Simulation summary

Ru(EtCp)2 adsorbed on bare amorphous InGaZnO4, coverage 0.86 per nm², intact | r²SCAN+rVV10 (remark: one small patch, and a learned potential made the glass; a bond of the surface opens) | shortest bond from adsorbate Ru to surface Zn 2.52 Å | largest change in Ru-C bond length on adsorption 0.055 Å | largest change in C-C bond length on adsorption 0.014 Å | largest change in C-H bond length on adsorption 0.013 Å